compound & system & functional & remark & ΔE vs. Pca2_1 [meV per formula unit] \\
\hline
ZrO$_2$ in the antipolar Pbca structure, dual-substituted on the cation sublattice with 6.25% Al and 3.12% W & fully relaxed, single Zr$_{29}$Al$_2$WO$_{64}$ SQS & r2SCAN+rVV10 & not checked against measurements & 5.6 \\
antipolar orthorhombic (Pbca) ZrO2 with Sc on 6.25% of the cation sites and H on 3.12% of the anion sites & stress-free, one quasi-random Zr30Sc2O62H2 cell & DFT (PBEsol) & not checked against measurements & -9.5 \\
tetragonal (P42/nmc) ZrO$_2$ co-doped with 6.25 at.% Ca and 6.25 at.% Mo (cation basis) & fully relaxed, single Zr$_{28}$Ca$_2$Mo$_2$O$_{64}$ SQS & DFT (PBEsol) & the same calculation in r2SCAN+rVV10 missed its lab check & -15.6 \\
tetragonal (P42/nmc) Hf$_{0.5}$Zr$_{0.5}$O$_2$ co-doped with 6.25 at.% La and 3.12 at.% W (cation basis) & fully relaxed, single Zr$_{15}$Hf$_{14}$La$_2$WO$_{64}$ SQS & DFT-LDA & the same calculation in r2SCAN+rVV10 missed its lab check & 0.1 \\
Sc/P co-doped orthorhombic Pbcn HfO$_2$ with 9.38% Sc and 9.38% P on the cation sites & fully relaxed, single Hf$_{26}$Sc$_3$P$_3$O$_{64}$ SQS & r2SCAN+rVV10 & not checked against measurements & 64.7 \\
tetragonal (P42/nmc) ZrO2 with Ge on 6.25% of the cation sites and Sn on 6.25% of the cation sites & stress-free, one quasi-random Zr28Ge2Sn2O64 cell & DFT (PBEsol) & the same calculation in r2SCAN+rVV10 missed its lab check & -17.6 \\
antipolar orthorhombic Hf$_{0.5}$Zr$_{0.5}$O$_2$ (space group Pbca) in which lanthanum substitutes for 3.12% of the cations and hydrogen for 1.56% of the anions & fully relaxed, single Zr$_{16}$Hf$_{15}$LaO$_{63}$H SQS & r2SCAN+rVV10 & not checked against measurements & -12.7 \\
ZrO$_2$:Ho (6.25 cat%) in the monoclinic P21/c phase with compensating V_O on 1.56% of sites & fully relaxed, single Zr$_{30}$Ho$_2$O$_{63}$ SQS & r2SCAN meta-GGA & not checked against measurements & -42.8 \\
Hf$_{0.5}$Zr$_{0.5}$O$_2$ in the monoclinic P21/c phase, anion-doped with S on 1.56% of anion sites & fully relaxed, single Hf$_{16}$Zr$_{16}$O$_{63}$S SQS & DFT-LDA & not checked against measurements & -47.0 \\
antipolar orthorhombic (Pbca) HfO$_2$ with Sr on 3.12% of cation sites, compensating vacancies on 1.56% and uncompensated vacancies on 1.56% of O sites & fully relaxed, single Hf$_{31}$SrO$_{62}$ SQS & r2SCAN meta-GGA & not checked against measurements & -16.2 \\
Hf$_{0.5}$Zr$_{0.5}$O$_2$ in the monoclinic P21/c phase, anion-doped with S on 6.25% of anion sites & fully relaxed, single Hf$_{16}$Zr$_{16}$O$_{60}$S$_4$ SQS & r2SCAN meta-GGA & not checked against measurements & -68.7 \\
tetragonal (P42/nmc) HfO2 with Al on 3.12% of the cation sites, Y on 3.12% of the cation sites and compensating vacancies on 1.56% of the O sites & stress-free, one quasi-random Hf30AlYO63 cell & DFT (PBEsol) & the same calculation in r2SCAN+rVV10 missed its lab check; the tetragonal cell is distorted, and is tetragonal only on average & 25.0 \\